{"compound": "MoOI(ads) on Mo(110)", "method": "detailed balance with unit sticking on optB88-vdW//rev-vdW-DF2", "remark": "the same calculation in rev-vdW-DF2 missed its lab check on binding energies", "common logarithm of the desorption rate coefficient k_des in s⁻¹ at 200 °C": -48.8, "common logarithm of the desorption rate coefficient k_des in s⁻¹ at 300 °C": -37.0, "common logarithm of the desorption rate coefficient k_des in s⁻¹ at 400 °C": -28.8}